| Crystal | Symmetry | System | Method | Remark | Magnetic moment per atom [μ_B/atom] |
|---|---|---|---|---|---|
| SrFeO2Cl | #12 | - | LDA | not the ground state | 0.86 |
| (11-20) Ru4Rh3Ni surface | #187 | 4.0 Å film | GGA-PBEsol | - | 0.13 |
| TiCrIrZn | #216 | - | GGA-PBEsol | - | 0.73 |
| (010) RuCrO4 surface | #65 | 9.6 Å film | r²SCAN | doubtful | 0.50 |
| Ir6Fe3Ni5 | #38 | - | r²SCAN | - | 1.00 |
| (11-20) CoNiCu2 surface | #187 | 7.4 Å film | HISS | doubtful: the cells may be in different spin or electronic states, so their differences needn't come from the stated change | 0.74 |
| FeN4 | #2 | - | LDA | - | 0.02 |
| CsVP2S7 | #5 | - | GGA-PBEsol | - | 0.18 |